Q: What does rVV10 give for trigonal In₄S₂SeTe (space group P3m1, trigonal)?
A: The min. optical phonon freq. at Γ (imag. as negative) is 19.84 cm^-1.

Q: What does GFN1-xTB (tight binding) give for cubic ordered Sn₀.₃₇₅Si₀.₆₂₅ (space group P4̄3m, cubic) (+1.2% strain applied along the [111] axis)?
A: The min. optical phonon freq. at Γ (imag. as negative) is 30.87 cm^-1.

Task: estimate the PET-MAD-S 1.6 (machine-learned potential) result for SiGe2C (space group P-4m2).
Answer: min. optical phonon freq. at Γ (imag. as negative) 144.6 cm^-1

Q: What does GGA-PBEsol give for Al2O3 (space group R3m)?
A: The min. optical phonon freq. at Γ (imag. as negative) is 225.7 cm^-1.